Computed values

SrSn4S5 (space group Immm) by r2SCAN → heat of formation -0.81 eV per atom
K$_3$InBr$_4$ (space group I4/mmm), +3.6% (001) biaxial strain, out-of-plane dimension fixed by evGW@r²SCAN → calculated band gap 5.15 eV
beta-Mg$_2$Si, biaxial ε$_∥$ = +2%, (111) plane by SevenNet-0 (machine-learned potential) → E(ε) − E(0) 4.449 meV/atom, average of the two in-plane principal stresses (tension taken as positive) 1.681 GPa
AsSeBr (space group P63mc) by rMS-RPBEl → reciprocal of the direction-averaged inverse hole effective mass 0.764 m_0
ordered Al$_{0.5}$Ga$_{0.5}$O (space group Cc) by PBEsol → heat of formation -2.04 eV per atom
AgInSn$_2$ (space group P4/mmm), [100]–[001] shear strain: +4.5% by r2SCAN → electronic DOS in a window of about ±0.2 eV centered on the Fermi energy 0.392 states/eV per atom, Fermi-surface average of v$_F$ 9.643 10⁵ m/s, shear stress component 0.199 GPa
TaZn$_2$ (space group Immm), constrained to the TaPd$_2$ lattice by HSE06 → calculated band gap 0.00 eV
ZrVSe$_4$ (space group C2/m) by HSE06 (remark: doubtful: it includes the strain energy of another functional's geometry) → heat of formation -1.16 eV per atom
NaZn2AlS4 (space group I-42m) by PBEsol → heat of formation -0.97 eV per atom
SnSiC (space group P-3m1), -3% uniaxial strain along [1-100] by r2SCAN → length of lattice vector a 3.578 angstrom, c 9.312 angstrom, mass density 5.018 g/cm³, average nearest-neighbor distance ⟨d$_{NN}$⟩ 2.014 angstrom, smallest first-neighbour distance of carbon 1.556 angstrom, longest C bond length in the first coordination shell 1.556 angstrom
Mg$_3$Hf$_3$Ir$_3$InGa$_2$ (space group Imm2) by vdW-DF3-opt1 (remark: doubtful) → electron effective mass 1.14 m_0
CdLaYAl (space group F-43m) by HISS (remark: without LO-TO splitting) → highest phonon wavenumber at q = 0 (without LO–TO splitting) 208 cm^-1